First-principles data

PBE0-D3(BJ)/SMD//B3LYP-D4 with no outer waters predicts that the aqueous conversion of [WOF2(OH)(H2O)2] (distorted octahedral, doublet) to [WOF2(OH)(H2O)] (trigonal bipyramidal, doublet) (stoichiometry completed with H₂O(l)) (remark: not checked against measurements) has a standard free energy change ΔG° at 25 °C of 1.8 kJ mol⁻¹.
r²SCAN-D4/SMD//B3LYP-D4 with no outer waters gives the change from [Hf(OH)$_{4}$(H$_{2}$O)$_{2}$] (distorted octahedron, spin multiplicity 1) to [Hf(OH)$_{4}$(H$_{2}$O)] (trigonal bipyramid, spin multiplicity 1) in aqueous medium (stoichiometry completed with H₂O(l)) (remark: not checked against measurements) a standard free energy change ΔG° at 25 °C of 11.2 kJ mol⁻¹.